{"compound": "monoclinic Si2H4O2SSe", "space_group": "Pc", "system": "at p = 1 GPa", "method": "r²SCAN+D3(BJ)", "remark": "doubtful", "electron band mass [m₀]": 2.03}
{"compound": "stannite Cu2CdSiTe4", "space_group": "I-42m", "system": "biaxial ε_∥ = +1.2%, (110) plane", "method": "HSE06 hybrid DFT", "remark": "doubtful: the k-points may have missed a band edge, or a crossing of bands", "electron band mass [m₀]": 0.12}
{"compound": "monoclinic BeZn3SSe3", "space_group": "Cm", "method": "DFT (PBEsol)", "electron band mass [m₀]": 0.15}
{"compound": "monoclinic CH7P7O4", "space_group": "Pc", "system": "biaxial ε_∥ = +2%, (100) plane", "method": "r²SCAN+D3(BJ)", "electron band mass [m₀]": 2.42}
{"compound": "monoclinic C32H22O2", "space_group": "P2_1/c", "method": "PBEsol+D3(BJ)", "remark": "doubtful", "electron band mass [m₀]": 2.20}
{"compound": "hexagonal diamond silicon", "space_group": "P6_3/mmc", "method": "DFT (PBEsol)", "electron band mass [m₀]": 0.27, "lab value": "Si (phase not stated): electron mass 0.19 m_e (lowest value of the anisotropic mass)"}
{"compound": "pyrite-type GeN2", "space_group": "Pa-3", "system": "biaxial ε_∥ = +1%, (001) plane", "method": "MGGAC", "electron band mass [m₀]": 0.52}
{"compound": "monoclinic copper germanium sulfide", "system": "biaxial ε_∥ = -1%, (100) plane", "method": "r2SCAN meta-GGA", "electron band mass [m₀]": 0.14}
{"compound": "monoclinic Tl2Al2Se3S", "space_group": "Pm", "method": "r2SCAN meta-GGA", "electron band mass [m₀]": 0.40}
{"compound": "tetragonal MgHgGe2P4", "space_group": "I-4", "method": "DFT (PBEsol)", "electron band mass [m₀]": 0.10}
{"compound": "triclinic C16H11IO", "space_group": "P1", "system": "at p = 1 GPa", "method": "HSE06+D3(BJ)", "electron band mass [m₀]": 2.34}
{"compound": "monoclinic C6H22N2O6P2", "space_group": "P2_1/c", "method": "rVV10", "electron band mass [m₀]": 1.42}
{"compound": "C2H4N2O2", "space_group": "P21/c", "system": "at 1.5 GPa", "method": "LAK", "electron band mass [m₀]": 1.13}
{"compound": "triclinic C8H8N18O8", "space_group": "P-1", "method": "HSE06+D3", "electron band mass [m₀]": 8.95}
{"compound": "CO2", "space_group": "Pbcn", "method": "DFT-LDA", "electron band mass [m₀]": 0.90}
{"compound": "half-Heusler TiPtGe", "space_group": "F-43m", "system": "+2.4% biaxial strain parallel to (110), zero out-of-plane strain", "method": "DFT (PBEsol)", "remark": "doubtful", "electron band mass [m₀]": 0.54}